First-principles data

GGA-PBEsol gives CaMgV4O10 (Amm2) (remark: doubtful: the cell and its end members may not have kept one structure) a ΔE_mix vs. Cmcm MgV2O5 and Cmcm CaV2O5 of 11.57 meV atom⁻¹.